Simulation summary

H interstitial at a (011) twin boundary in C54-phase TiSi2, 0.88 at./nm² of solute, a < b < c
functional: PBEsol
remark: not checked against measurements
segregation energy from the same sort of site in bulk TiSi2 (negative if bound) at the most stable site: -0.47 eV